Calculated properties

amorphous InGaZnO4 with 6.9 OH groups/nm², surface Zn atom (bonded to 4 O, and to O of the adsorbate; 2.5 Å below the adsorbate-free surface's top heavy atom) beside reacted CO2 (turned into CHO3 (with OH from the slab, on In and Zn)), at a coverage of 0.86/nm² | HSE06 ΔSCF on r²SCAN+rVV10 geometries (remark: its lab check passed, but had no case like this; one small patch, and a learned potential made the glass; the surface is metastable, as it has a lower form; its calibration, in a metal, may not carry over; other products may be lower) | Zn 2p3/2 XPS peak position on a binding-energy scale zeroed at the adsorbate-free surface's vacuum level and calibrated with one measured line: 1026.14 eV
amorphous SiO2 with 4.1 OH per nm², C atom (in C5H15N2Si; bonded to 3 H and N; one of 4 alike) of the adsorbed product of the step O-H* + SiMe2(NMe2)2 → O-SiMe(NMe2)2* + CH4, coverage 0.69 per nm² | r²SCAN on r²SCAN+rVV10 geometries (remark: one small patch, and a learned potential made the glass; the surface is metastable, as it has a lower form; the product may have lower forms) | initial-state Bader charge of C (no core hole): 0.43 e | Bader charge of C with the core hole (hole charge included): -0.76 e | core-hole-induced increase in the adsorbate's Bader electron count (overestimates CT): 0.05 | initial-state ΔBE(C 1s) range across like atoms (max − min): 0.43 eV
monoclinic hafnium dioxide (space group P21/c, monoclinic), Rh interstitial, M_tot = 1 μ_B at q = 0, M_tot = 0 μ_B at q = -1 | DD-r²SCAN (remark: one charge is never the lowest (negative U); a lower electronic state was found; one vibration describes it poorly; the host also self-traps holes; such values missed their lab check) | emission FWHM at 0 K for hole capture in charge state -1: 0.39 eV
2×1 reconstruction of Si(100) with one NH2 and one H coadsorbed on each dimer and NH2 at the same end of every dimer in a row, inhibitor layer of aniline (bound by aniline → C6H6N* + H*, opening a bond of the surface), surface cell area 1.18 nm², 0.8 molecules nm⁻² | r²SCAN+rVV10 (remark: this layer may not form) | mean d_N-Si at the adsorbate-surface interface: 1.74 Å | mean fragment charge (Bader) for the largest adsorbed piece of a molecule: -0.81 e | change in cell dipole moment relative to the uninhibited surface, positive with the positive end outward: 0.05 e Å